1. HfZr2AuN [P4/mmm]: r²SCAN elastic stiffness C11 327 GPa, elastic stiffness C12 91.8 GPa, elastic stiffness C13 101 GPa, elastic stiffness C33 332 GPa, elastic stiffness C44 74.7 GPa, elastic stiffness C66 60.1 GPa